Computed values

| formula | symmetry | system | theory | result |
|---|---|---|---|---|
| Br1 H1 O1 Rb2 | P2_1/m | (010) surface plane, 4.4 Å film | HISS | E_vac − E_CBM 1.22 eV |
| Mg7ZnO8 | P4/mmm | neutral O vacancy (site 3 of 4), 32-atom cell, from the pure elements | DFT-r2SCAN | formation energy E_f 6.13 eV |
| Al1 Ga1 Sb2 | Pca2_1 | (110) surface plane, 10.6 Å film | DFT-r2SCAN | E_vac − E_CBM 4.13 eV |
| Al2 As1 B3 P4 | R3m | - | DFT-HSE06 | calculated band gap 1.14 eV |